Computed values

Task: estimate the HSE06 result for SrMg2P2 in P-3m1.
Answer: theoretical minimum direct band gap 3.009 eV

Task: estimate the HSE06 result for LaNiSb in F-43m (same cell size and shape as LuNiSb).
Answer: theoretical minimum direct band gap 1.147 eV and maximum site-projected spin moment 0.000 μ_B